First-principles data

When a Ga-site vacancy neighboring B substituting for Ga in GaN (gallium nitride) (charge 0, spin 3/2, about C1 symmetry, nucleus: N with 3 Ga at 1.92 to 1.94 Å, 3.91 Å from the atom with the most spin) is calculated with PBEsol on HSE06 geometries, the ¹⁴N isotropic hyperfine coupling constant is 7.85 MHz, the ¹⁴N anisotropic hyperfine constant b (A∥ = a + 2b) is 9.55 MHz, the CQ(¹⁴N) is 2.45 MHz and the net spin within the atom's Voronoi cell is 0.640 electrons. We ran HSE06 hybrid DFT on O substituting for N in h-boron nitride (at the measured lattice, charge 0, spin 1/2, about Cs symmetry, nucleus: N with 3 B at 1.43 to 1.46 Å, 2.91 Å from the atom with the most spin, mean of 2 alike) and found that its ¹⁴N isotropic hyperfine coupling constant is 0.74 MHz, its ¹⁴N anisotropic hyperfine constant b (A∥ = a + 2b) is 0.13 MHz, its CQ(¹⁴N) is 0.34 MHz, its quadrupolar asymmetry parameter ηQ is 0.74 and its net spin within the atom's Voronoi cell is 0.003 electrons.